DFT results

compound & space group & case & method & remark & result \\
\hline
V$_{2}$Ru & P$\bar{3}$m1, trigonal & - & GGA-PBEsol & - & lowest zone-centre optic mode frequency (negative when imaginary) 205.3 cm⁻¹ \\
Ta$_{6}$PtSn & Pm$\bar{3}$, cubic & - & SevenNet-0 (machine-learned potential) & - & lowest zone-centre optic mode frequency (negative when imaginary) 79.40 cm⁻¹ \\
ZrMo$_{5}$ & Cmmm, orthorhombic & - & GGA-PBEsol & - & lowest zone-centre optic mode frequency (negative when imaginary) 174.7 cm⁻¹; e-ph coupling constant 0.269; 300 K electron mean free path 14.89 nm \\
CdZnGa$_{4}$O$_{8}$ & R3m, rhombohedral & - & GGA-PBEsol & - & lowest zone-centre optic mode frequency (negative when imaginary) 95.91 cm⁻¹ \\
HP1-SiS2 & P21/c & +2.4% uniaxial strain along [010] & rVV10 & - & lowest zone-centre optic mode frequency (negative when imaginary) 80.40 cm⁻¹ \\
ordered Sn$_{0.1}$Ge$_{0.3}$Si$_{0.6}$ & I$\bar{4}$m2, tetragonal & -2% uniaxial strain along [110] & GGA-PBEsol & - & lowest zone-centre optic mode frequency (negative when imaginary) 61.09 cm⁻¹ \\
Ag$_{3}$BiTe$_{4}$ & I4/mmm, tetragonal & on the lattice of In3BiTe4 & PET-OMat-S (machine-learned potential) & - & lowest zone-centre optic mode frequency (negative when imaginary) -73.80 cm⁻¹ \\
LiRuAs$_{2}$O$_{6}$ & R3, rhombohedral & - & r²SCAN & not the ground state; doubtful & lowest zone-centre optic mode frequency (negative when imaginary) 39.46 cm⁻¹ \\